Calculated properties

## HfZr in P6̄m2, no. 187, +3% biaxial strain in the (0001) plane
r2SCAN results
remark: without LO-TO splitting
highest-frequency Γ mode without LO–TO splitting: 134 cm^-1

## tetragonal CHN
PET-OMAD-S+D3(BJ) (machine-learned potential) results
remark: without LO-TO splitting
highest-frequency Γ mode without LO–TO splitting: 3015 cm^-1

## InGa₅P₆ in Pmm2, no. 25
GFN1-xTB (tight binding) results
remark: without LO-TO splitting
highest-frequency Γ mode without LO–TO splitting: 353 cm^-1

## CoPt₂Ni₆ in C2/m, no. 12
SevenNet-0 (machine-learned potential) results
remark: without LO-TO splitting
highest-frequency Γ mode without LO–TO splitting: 259 cm^-1

## HgZn₃S₃Te in P3m1, no. 156
Stillinger-Weber (force field) results
remark: without LO-TO splitting
highest-frequency Γ mode without LO–TO splitting: 443 cm^-1

## Rh₄PtNi in Pm, no. 6
MACE-MPA-0 (machine-learned potential) results
remark: without LO-TO splitting
highest-frequency Γ mode without LO–TO splitting: 210 cm^-1

## ZnLuAlSe₄ in I4̄, no. 82
BEEF-vdW results
remark: without LO-TO splitting
highest-frequency Γ mode without LO–TO splitting: 347 cm^-1

## TiNbPtSi3 in Amm2
PET-OMat-S (machine-learned potential) results
remark: without LO-TO splitting
highest-frequency Γ mode without LO–TO splitting: 370 cm^-1

## Ti8N in P42/mnm
r2SCAN results
remark: without LO-TO splitting
highest-frequency Γ mode without LO–TO splitting: 595 cm^-1

## FeCo₃Ni in P2₁/m, no. 11
PBEsol results
remark: without LO-TO splitting
highest-frequency Γ mode without LO–TO splitting: 288 cm^-1

## Sr3Al2Cd4 in C2/m
PET-OMat-S (machine-learned potential) results
remark: without LO-TO splitting
highest-frequency Γ mode without LO–TO splitting: 227 cm^-1

## NaRhSe₂ in R3̄m, no. 166
LDA results
remark: without LO-TO splitting
highest-frequency Γ mode without LO–TO splitting: 247 cm^-1

## Hf3CoNi2Si3 in P3m1
SevenNet-0 (machine-learned potential) results
remark: without LO-TO splitting
highest-frequency Γ mode without LO–TO splitting: 343 cm^-1

## AuGaO2 in P63/mmc
r2SCAN results
remark: without LO-TO splitting
highest-frequency Γ mode without LO–TO splitting: 711 cm^-1

## Co2Pt3Ni3 in Cm
EAM (force field) results
remark: without LO-TO splitting
highest-frequency Γ mode without LO–TO splitting: 287 cm^-1

## InGaN₂ in R3̄m, no. 166
PBEsol results
remark: without LO-TO splitting
highest-frequency Γ mode without LO–TO splitting: 561 cm^-1

## NbAlCo2 in Amm2
PET-OMat-S (machine-learned potential) results
remark: without LO-TO splitting
highest-frequency Γ mode without LO–TO splitting: 443 cm^-1

## C5H12Cl2N4OZn in P-1, at 3 GPa
r2SCAN+D3(BJ) results
remark: without LO-TO splitting
highest-frequency Γ mode without LO–TO splitting: 3558 cm^-1

## HgZn₃STe₃ in R3m, no. 160
Stillinger-Weber (force field) results
remark: without LO-TO splitting
highest-frequency Γ mode without LO–TO splitting: 398 cm^-1

## Ni₈CuAu₃ in P6̄m2, no. 187
PET-OMat-S (machine-learned potential) results
remark: without LO-TO splitting
highest-frequency Γ mode without LO–TO splitting: 253 cm^-1

## MoRu12 in Im-3
PET-OMat-S (machine-learned potential) results
remark: without LO-TO splitting
highest-frequency Γ mode without LO–TO splitting: 244 cm^-1

## Rb₃MnCl₅ in I4/mcm, no. 140
PBEsol results
remark: without LO-TO splitting
highest-frequency Γ mode without LO–TO splitting: 315 cm^-1

## C₅H₇N₃O₃ in P2₁/c, no. 14, at 6 GPa
r2SCAN+D3(BJ) results
remark: without LO-TO splitting
highest-frequency Γ mode without LO–TO splitting: 3276 cm^-1

## Ti₃Pd₄Si₄ in Immm, no. 71
MACE-MPA-0 (machine-learned potential) results
remark: without LO-TO splitting
highest-frequency Γ mode without LO–TO splitting: 434 cm^-1